Computed values

Calculations on CdCsNaSe2 [I-4m2, no. 119] with PBEsol (remark: without LO-TO splitting) yield a highest zone-center phonon frequency of 240 cm⁻¹.

With r2SCAN, we obtain for Ga3AlN3As [Cm] a lattice constant a of 11.14 Å, a lattice constant b of 3.365 Å, a lattice constant c of 5.851 Å, a density of 5.437 g/cm³, a mean distance to the nearest neighbour of 2.006 Å and a β of the conventional cell of 100.4 °.

With PET-OMAD-S+D3(BJ) (machine-learned potential), we obtain for AsB4PSb2 [R3m, no. 160] a formation energy of 0.2 eV per atom.

With SevenNet-l3i5+D3(BJ) (machine-learned potential), we obtain for HgMgO3Zn [P2/m, no. 10] a formation energy of -1.5 eV per atom.